Calculated properties

When indium substituting for phosphorus (site 2 of 5) in BeP2 in C2/c, monoclinic (1 of 32 replaced) is calculated with r²SCAN+rVV10, the substitution energy E_sub is 2.40 eV.
When the (0001) surface of hexagonal YH3O3 in P63/m (8.7 Å film) is calculated with LDA, the E_vac − E_VBM is 5.64 eV.
When La4Zn2In in R-3m, rhombohedral is calculated with HSE06, the average DOS within approximately ±0.2 eV of the Fermi level is 0.846 states/eV per atom.
We ran r2SCAN on SrMoNiP2 in I-4m2, tetragonal and found that its enthalpy of formation is -0.86 eV atom⁻¹.
When the (100) surface of CaNi4Sn6 in I-42m (10.1 Å film) is calculated with HSE06 (remark: doubtful: it includes the strain energy of another functional's geometry), the E_surf is 0.91 J m-2.
We ran r²SCAN+D3(BJ) on InSe3 in P1, triclinic and found that its enthalpy of formation is -0.37 eV atom⁻¹.
When Mg3Te2Se in Immm, orthorhombic is calculated with vdW-DF-cx, the hole eff. mass (directional harmonic avg.) is 0.497 mₑ, the Hill-averaged shear modulus GH is 37.05 GPa, the polycrystalline Young's modulus (Hill) is 90.32 GPa, the isotropic Poisson ratio (VRH) is 0.219, the aggregate compressional wave velocity VP is 4.754 km/s and the polycrystalline transverse sound velocity is 2.852 km/s.
We ran PBEsol on CaZnO2 in Pnma, orthorhombic (remark: doubtful) and found that its hole eff. mass (directional harmonic avg.) is 1.290 mₑ.
When gallium substituting for tin (next to 2 Au, 3 Cu and 6 U) in U2CuAuSn2 in P-6m2, hexagonal (8.33% Ga substitution) is calculated with PBEsol, the average DOS within approximately ±0.4 eV of the Fermi level is 1.470 states/eV per atom, the spin polarization around the Fermi energy is 37.91 %, the total spin moment ms of the cell is 30.74 μ_B and the largest on-site spin moment is 1.889 μ_B.
We ran EAM (force field) on ordered TaW0.5Mo0.5 in P4mm, tetragonal and found that its C44 is 109.0 GPa, its isotropic Poisson ratio (VRH) is 0.319, its aggregate compressional wave velocity VP is 4.760 km/s, its polycrystalline transverse sound velocity is 2.457 km/s and its ΘD (elastic) is 320.0 K.
We ran HSE06 on a neutral oxygen vacancy (site 3 of 3) in Sr2AlBiO6 in P21/c, monoclinic (supercell size: 40 atoms, reference: pure elements) and found that its energy of formation is 1.84 eV.
We ran HISS on AgCd2AlSe4(100) surface in I-42m, tetragonal (15.0 Å slab) and found that its calculated Eg^dir is 2.241 eV.
When the (10-10) surface of Ag3ZnAl6 in P-3m1 (10.2 Å film) is calculated with HSE03, the calculated electronic band gap is 0.00 eV.
We ran vdW-DF-C09 on iridium substituting for cobalt in TlCoF6 in R-3, rhombohedral (1 of 4 replaced) (remark: doubtful: it includes the strain energy of another functional's geometry) and found that its substitution energy E_sub is 0.89 eV.
We ran PBEsol on a neutral strontium vacancy (site 1 of 3) in ordered Ba0.25Sr0.75ZrO3 in Pm, monoclinic (calculated in a cell of 40 atoms) and found that its calculated maximum gap around the Fermi energy is 3.551 eV and its calculated HOMO-LUMO gap is 0.000 eV.
When sodium substituting for tantalum (site 1 of 2) in SrTa4O11 in P6322, hexagonal (1 of 8 replaced) is calculated with BLYP, the total spin moment ms of the cell is 4 μ_B and the largest on-site spin moment is 0.486 μ_B.
When RbVOBr4 in C2, monoclinic is calculated with TPSSh (remark: doubtful), the calculated maximum gap around the Fermi energy is 1.597 eV.
We ran r2SCAN on tin substituting for aluminum in tetragonal Pt3Al in P4/mbm, tetragonal (1 of 8 replaced) and found that its lattice constant a is 5.513 Å, its c is 7.870 Å and its volume change per atom is 1.374 %.
We ran r²SCAN+D3(BJ)-ATM+SOC on the (001) surface of KGaH2 in Cmcm (9.0 Å film) (remark: doubtful: it includes the strain energy of another functional's geometry) and found that its E_surf is 0.63 J m-2.
We ran MN12-SX on a neutral arsenic antisite on the phosphorus site (site 5 of 6) in ordered Ga0.5Al0.5P0.75As0.25 in P1, triclinic (calculated in a cell of 32 atoms) and found that its calculated maximum gap around the Fermi energy is 2.038 eV and its calculated HOMO-LUMO gap is 2.038 eV.
When Zr substituting for Ti in Ti2GaN in P63/mmc (1 in 16) is calculated with HSE06, the substitution energy E_sub is 0.48 eV.
When PtZnIn(110) surface in F-43m, cubic (10.9 Å slab) is calculated with HSE12s+SOC, the calculated electronic band gap is 0.00 eV.
When a neutral ruthenium antisite on the aluminum site (4-fold site) in RuPtAl4 in R-3m, rhombohedral (calculated in a cell of 24 atoms) is calculated with mBEEF, the average DOS within approximately ±0.4 eV of the Fermi level is 0.503 states/eV per atom.
When ordered Ga0.6Al0.4P0.4Sb0.6 in R3m, rhombohedral is calculated with r2SCAN, the enthalpy of formation is -0.32 eV atom⁻¹.